Calculated properties

formula & symmetry & system & functional & largest displacement of a host atom [Å] \\
\hline
In5Al3Sb8 & Cm & neutral Al interstitial, 48-atom cell & r2SCAN & 0.324 \\